First-principles data

At the r²SCAN ΔSCF level, the vacancy–titanium complex (v<sub>C</sub>–Ti<sub>Si</sub>) in 4H-CSi in P6<sub>3</sub>mc, no. 186 (4H polytype, charge +2, on the C site with 4 Si at 1.88 to 1.90 Å and the Si site with 4 C at 1.88 to 1.89 Å, atom: Si with 3 C at 1.84 to 1.86 Å, 2.0 Å from the defect) (remark: such values missed their lab check; the frozen core may make Si's shifts 10 to 20% too large) shows a silicon 2p core-electron binding energy minus its value at the same site in the defect-free lattice of 0.89 eV, a Si 2p binding energy minus its site-averaged value in the defect-free lattice of 0.91 eV, an initial-state component of the silicon 2p XPS chemical shift, referenced to the same crystallographic site in the defect-free host of 1.34 eV and a ΔE<sub>B</sub>(Si 2p) due to final-state effects (vs. the same site in the pristine host) of -0.45 eV. At the HSE06 ΔSCF level, a Si atom (bonded to 3 C at 1.86 to 1.88 Å and 1 Si at 2.18 Å; bonded to the added Si; 1.4 Å into the 4H-SiC from the interface at the C face (000-1) of 4H-SiC) at Si on C's site (charge 0; 0.4 Å into the 4H-SiC from the interface at the C face (000-1) of 4H-SiC) in a stack of SiO2 on the polar faces of 4H-SiC (remark: atoms' shifts narrowly missed their lab check; one small model of the interface; the frozen core made Si's shifts 12% too large in test molecules) shows a ΔE<sub>B</sub>(Si 2p) relative to the same atom in the defect-free system of -0.67 eV.